Task: estimate the r2SCAN meta-GGA result for KNiIO6 (P312).
Answer: F_vib(50 K) 74 meV per atom, F_vib(100 K) 73 meV per atom, F_vib(200 K) 64 meV per atom, F_vib(298 K) 49 meV per atom, F_vib(600 K) -31 meV per atom and F_vib(1000 K) -191 meV per atom

Task: estimate the r2SCAN+U+rVV10 result for alpha-vanadyl sulfate.
Answer: F_vib(50 K) 97 meV per atom, F_vib(100 K) 96 meV per atom, F_vib(200 K) 89 meV per atom, F_vib(298 K) 77 meV per atom, F_vib(600 K) 8 meV per atom and F_vib(1000 K) -133 meV per atom

Task: estimate the r2SCAN meta-GGA result for B₃O₉ScSr₃ (No. 148).
Answer: F_vib(50 K) 88 meV per atom, F_vib(100 K) 87 meV per atom, F_vib(200 K) 78 meV per atom, F_vib(298 K) 62 meV per atom, F_vib(600 K) -18 meV per atom and F_vib(1000 K) -175 meV per atom

Q: What does r2SCAN+U give for Cr₂O₆ScV (No. 146)?
A: The F_vib(50 K) is 74 meV per atom, the F_vib(100 K) is 73 meV per atom, the F_vib(200 K) is 68 meV per atom, the F_vib(298 K) is 56 meV per atom, the F_vib(600 K) is -15 meV per atom and the F_vib(1000 K) is -165 meV per atom.

Task: estimate the r2SCAN+rVV10 result for BaMnSe₃Zn (No. 63).
Answer: F_vib(50 K) 22 meV per atom, F_vib(100 K) 16 meV per atom, F_vib(200 K) -10 meV per atom, F_vib(298 K) -47 meV per atom, F_vib(600 K) -206 meV per atom and F_vib(1000 K) -475 meV per atom

Task: estimate the r2SCAN meta-GGA result for SrCaGaGeN (P21/m).
Answer: F_vib(50 K) 37 meV per atom, F_vib(100 K) 34 meV per atom, F_vib(200 K) 17 meV per atom, F_vib(298 K) -11 meV per atom, F_vib(600 K) -138 meV per atom and F_vib(1000 K) -364 meV per atom

Task: estimate the r2SCAN+rVV10 result for MoS₂Se₆W₃ (No. 156).
Answer: F_vib(50 K) 40 meV per atom, F_vib(100 K) 37 meV per atom, F_vib(200 K) 23 meV per atom, F_vib(298 K) -1 meV per atom, F_vib(600 K) -118 meV per atom and F_vib(1000 K) -330 meV per atom

Q: What does r2SCAN meta-GGA give for HgZnS2 (Cm)?
A: The F_vib(50 K) is 31 meV per atom, the F_vib(100 K) is 25 meV per atom, the F_vib(200 K) is 2 meV per atom, the F_vib(298 K) is -31 meV per atom, the F_vib(600 K) is -176 meV per atom and the F_vib(1000 K) is -427 meV per atom.

Task: estimate the r2SCAN meta-GGA result for silver aluminum sulfide (AgAlS₂) (No. 166).
Answer: F_vib(50 K) 42 meV per atom, F_vib(100 K) 38 meV per atom, F_vib(200 K) 21 meV per atom, F_vib(298 K) -5 meV per atom, F_vib(600 K) -127 meV per atom and F_vib(1000 K) -346 meV per atom

Task: estimate the r2SCAN+rVV10 result for KLaTe₂ (No. 166).
Answer: F_vib(50 K) 17 meV per atom, F_vib(100 K) 9 meV per atom, F_vib(200 K) -21 meV per atom, F_vib(298 K) -64 meV per atom, F_vib(600 K) -237 meV per atom and F_vib(1000 K) -528 meV per atom

Q: What does r2SCAN meta-GGA give for KO₃PdSm (No. 12)?
A: The F_vib(50 K) is 50 meV per atom, the F_vib(100 K) is 48 meV per atom, the F_vib(200 K) is 34 meV per atom, the F_vib(298 K) is 12 meV per atom, the F_vib(600 K) is -95 meV per atom and the F_vib(1000 K) is -295 meV per atom.

Task: estimate the r2SCAN meta-GGA result for copper gallium oxide (CuGaO₂) (No. 33).
Answer: F_vib(50 K) 57 meV per atom, F_vib(100 K) 53 meV per atom, F_vib(200 K) 38 meV per atom, F_vib(298 K) 15 meV per atom, F_vib(600 K) -94 meV per atom and F_vib(1000 K) -295 meV per atom

Task: estimate the r2SCAN meta-GGA result for 14H-silicon carbide.
Answer: F_vib(50 K) 112 meV per atom, F_vib(100 K) 112 meV per atom, F_vib(200 K) 110 meV per atom, F_vib(298 K) 104 meV per atom, F_vib(600 K) 58 meV per atom and F_vib(1000 K) -51 meV per atom

Task: estimate the r2SCAN+rVV10 result for BiGaS₅Sr₂ (No. 36).
Answer: F_vib(50 K) 32 meV per atom, F_vib(100 K) 28 meV per atom, F_vib(200 K) 8 meV per atom, F_vib(298 K) -22 meV per atom, F_vib(600 K) -157 meV per atom and F_vib(1000 K) -395 meV per atom

Q: What does r2SCAN+rVV10 give for K4ZrTe4 (P42/nmc)?
A: The F_vib(50 K) is 16 meV per atom, the F_vib(100 K) is 7 meV per atom, the F_vib(200 K) is -26 meV per atom, the F_vib(298 K) is -71 meV per atom, the F_vib(600 K) is -252 meV per atom and the F_vib(1000 K) is -553 meV per atom.

Task: estimate the r2SCAN meta-GGA result for NaBaPdH3 (P63/mmc).
Answer: F_vib(50 K) 81 meV per atom, F_vib(100 K) 77 meV per atom, F_vib(200 K) 61 meV per atom, F_vib(298 K) 37 meV per atom, F_vib(600 K) -71 meV per atom and F_vib(1000 K) -266 meV per atom